{"compound": "NiCoMnSe3", "space_group": "P21/m", "method": "r²SCAN+rVV10", "exfoliation energy [meV/Å²]": 23.2, "exfoliation energy [meV/atom]": 73, "layer states at Fermi level [per eV per atom]": 0.34, "layer work function [eV]": 5.12, "layer net moment [μB per formula unit]": 0.38}